We ran HSE06 on Ca₂VO₃ (Immm) (under uniaxial strain of +1.6% in the [010] direction) and found that its magnetic moment is 0.00 μB per atom.